At the rev-vdW-DF2 level, c-CH₂CH₂CH₂CH₂CH₂/Pt(111) (remark: this method missed its lab check) shows an Ead (negative = bound) of -0.64 eV and a formation energy (reference species: CH₄(g), H₂(g)) of 2.82 eV.
According to rev-vdW-DF2, Zr(CH3O)(MeCp)2(CH3) adsorbed on Si-terminated ZrSi2(021) (axes c < a < b) (remark: this method missed its lab check) has an Ead (negative = bound) of -1.42 eV and a formation energy (reference phases: Zr(s), CH₄(g), H₂O(g), H₂(g)) of 9.76 eV.
According to optB88-vdW//rev-vdW-DF2, I adatom on Ir(111) precovered with 7.8 CO per nm² (1.03 nm² of surface per periodic cell) (remark: the same calculation in rev-vdW-DF2 missed its lab check on clean surfaces; the layer rearranges into a higher form than its reference, and a lower one may exist) has an Ead (negative = bound) of -2.63 eV and an adsorption energy relative to that on the clean surface (positive = destabilized) of 0.39 eV.
At the HSE06-D3//r2SCAN+rVV10 level, InMe3 adsorbed on bare 4H-SiC(11-20) (intact molecule, surface coverage 0.93 nm^-2) (remark: the same calculation in r2SCAN+rVV10 missed its lab check; partly dissociated, with a bond stretched by over 18%; at best metastable, as a reacted form is lower in r2SCAN+rVV10) shows an energy of adsorption, negative when adsorption is favorable of -3.22 eV.
At the optB88-vdW//rev-vdW-DF2 level, Al(CH₃)₃ on the (321) surface of molybdenum precovered with 7.2 chlorine atoms per nm² (1.11 nm² of surface per periodic cell) (remark: the same calculation in rev-vdW-DF2 missed its lab check on clean surfaces; an adsorbed state may be short-lived) shows an Ead (negative = bound) of -0.45 eV and an adsorption energy relative to that on the clean surface (positive = destabilized) of 1.92 eV.
At the rev-vdW-DF2 level, SiH₃N(CH₃)₂ on Si-terminated tetragonal MoSi₂(112) with 6.5 preadsorbed Br atoms per nm² (1.24 nm² of surface per periodic cell) (remark: this method missed its lab check on clean surfaces; the surface itself rearranges; the layer rearranges into a higher form than its reference, and a lower one may exist; the layer has a lower arrangement that the search missed) shows an Ead (negative = bound) of -0.46 eV and an adsorption energy relative to that on the clean surface (positive = destabilized) of 0.82 eV.
At the rev-vdW-DF2 level, Al(C₂H₅)₃* on Al/Ni-terminated NiAl(110) bearing 2.4 pre-adsorbed 1-dimethylamino-2-propoxide (dmap) ligands per nm² (1.64 nm² cell, dmap: 1-dimethylamino-2-propoxide) (remark: this method missed its lab check on clean surfaces; it may split as it lands; the layer has a lower arrangement that the search missed) shows an Ead (negative = bound) of -0.55 eV.
At the r2SCAN+rVV10//rev-vdW-DF2 level, SiCl₄* on Co/Si-terminated CoSi(100) precovered with 3.4 CO/nm² (1.17 nm² of surface per periodic cell) (remark: the same calculation in rev-vdW-DF2 missed its lab check on clean surfaces; the slab's lower magnetic state isn't used) shows an Ead (negative = bound) of -0.94 eV and an adsorption energy relative to that on the clean surface (positive = destabilized) of -0.20 eV.
At the ωB97M-V//r2SCAN+rVV10 level, SiH3(NMe2) adsorbed on zinc-blende ZnS(110), with one H2S for each top Zn, a third of them split into SH and H (intact molecule, surface coverage 0.82 nm^-2) (remark: not checked against measurements; the surface is metastable, as it has a lower form; at best metastable, as a reacted form is lower in r2SCAN+rVV10) shows an energy of adsorption, negative when adsorption is favorable of -0.49 eV.
At the rev-vdW-DF2 level, H₂ on the (10-15) face of ruthenium precovered by N,N′-dimethylacetamidinate at 2.4 per nm² (1.69 nm² cell, Me-amd: N,N'-dimethylacetamidinate) (remark: this method missed its lab check on clean surfaces; an adsorbed state may be short-lived; it may split as it lands) shows an Ead (negative = bound) of -0.43 eV.
At the rev-vdW-DF2//r2SCAN+rVV10 level, Hf(NEtMe)4 adsorbed on Si(111), with one Cl on each top Si atom (intact molecule, surface coverage 0.65 nm^-2) (remark: not checked against measurements; the gap nearly closes, so it's sensitive to the cell and method) shows an energy of adsorption, negative when adsorption is favorable of -0.63 eV.
At the RPBE//rev-vdW-DF2 level, Ni(tmeda)Cl2 adsorbed on Ni/Si-terminated NiSi(111) precovered with 5.2 Cl per nm² (1.54 nm² cell, tmeda: tetramethylethylenediamine) (remark: the same calculation in rev-vdW-DF2 missed its lab check on clean surfaces; the layer rearranges into a higher form than its reference, and a lower one may exist; the search may have missed a lower arrangement of the layer; may be bound too weakly, as this method favours another spin) shows an Ead (negative = bound) of 0.91 eV.
According to RPBE//rev-vdW-DF2, Rh(CH₂CHCH₂)₃ on Rh(211) with 2.2 preadsorbed CH₂CHCH₂ per nm² (1.78 nm² of surface per periodic cell) (remark: the same calculation in rev-vdW-DF2 missed its lab check on clean surfaces) has an Ead (negative = bound) of 1.78 eV.
According to rev-vdW-DF2, HiPr-amd adsorbed on Al/Cu-terminated η2-CuAl(001) (axes b < c < a) (HiPr-amd: N,N'-diisopropylacetamidine) (remark: this method missed its lab check) has an Ead (negative = bound) of -1.96 eV and a formation energy w.r.t. CH₄(g) + NH₃(g) + H₂(g) of 4.73 eV.
According to RPBE-D3//r2SCAN+rVV10, EtOH adsorbed on graphite(0001) (intact molecule, surface coverage 0.77 nm^-2) has an energy of adsorption, negative when adsorption is favorable of -0.32 eV.
According to r2SCAN+rVV10//rev-vdW-DF2, SiH2Cl2 adsorbed on Si-terminated PtSi(011) (axes b < a < c) precovered with 3.8 CH2CHCH2 per nm² (1.58 nm² of surface per periodic cell) (remark: the same calculation in rev-vdW-DF2 missed its lab check on clean surfaces) has an Ead (negative = bound) of -0.44 eV and an adsorption energy relative to that on the clean surface (positive = destabilized) of -0.04 eV.
According to rev-vdW-DF2, SiH3N(C(CH3)(NCH(CH3)2))(CH(CH3)2) adsorbed on Co/Si-terminated CoSi2(110) (remark: this method missed its lab check; a lower, chelated state may have been missed; some starts fell apart, so it may be short-lived) has an Ead (negative = bound) of -0.78 eV.
At the r2SCAN+rVV10 level, Sn(NMe2)4 adsorbed on a free monolayer of WS2 (intact molecule, surface coverage 0.72 nm^-2) (remark: not checked against measurements) shows an energy of adsorption, negative when adsorption is favorable of -0.73 eV.
At the HSE06-D3//r2SCAN+rVV10 level, Zr(NMe2)4 adsorbed on fluorinated bixbyite Y2O3(111), with 3.1 bridging F per nm² (coverage 0.52 per nm², intact) (remark: not checked against measurements) shows an energy of adsorption, negative when adsorption is favorable of -2.94 eV.
At the r2SCAN+rVV10 level, Ti(OiPr)4 adsorbed on fluorinated bixbyite In2O3(111), with 3.4 bridging F per nm² (intact molecule, surface coverage 0.56 nm^-2) (remark: not checked against measurements; a bond of the surface opens) shows an energy of adsorption, negative when adsorption is favorable of -2.92 eV.
At the r2SCAN+rVV10//rev-vdW-DF2 level, SiHCl₃ adsorbed on the Si-terminated (111) face of C54-type TiSi₂ after preadsorption of 8.8 Br atoms per nm² (1.36 nm² of surface per periodic cell) (remark: the same calculation in rev-vdW-DF2 missed its lab check on clean surfaces; the surface itself rearranges; the layer has a lower arrangement that the search missed; the search may have missed a lower arrangement of the layer; may include a further rebuilding of the surface; the layer is metastable) shows an Ead (negative = bound) of -0.37 eV.
According to RPBE-D3//r2SCAN+rVV10, MeOH adsorbed on α-cristobalite SiO2(101) with 4.9 NH2 per nm² (intact molecule, surface coverage 0.61 nm^-2) (remark: not checked against measurements; the surface is metastable, as it has a lower form) has an energy of adsorption, negative when adsorption is favorable of -0.55 eV.
At the rev-vdW-DF2 level, TiCpCl3 adsorbed on Al-terminated Al3Ti(110) precovered with 2.9 CH3CH(CH2)CH3 per nm² (1.4 nm² of surface per periodic cell) (remark: this method missed its lab check on clean surfaces; the program warned about an electronic state; the search may have missed a lower arrangement of the layer) shows an Ead (negative = bound) of -0.87 eV and an adsorption energy relative to that on the clean surface (positive = destabilized) of 0.05 eV.
At the RPBE//rev-vdW-DF2 level, CH₃CH(CH₃)CH₃ on the θ-CuAl₂(101) surface terminated by Al and Cu (remark: the same calculation in rev-vdW-DF2 missed its lab check) shows an Ead (negative = bound) of 0.17 eV and a formation energy (reference species: CH₄(g), H₂(g)) of 2.53 eV.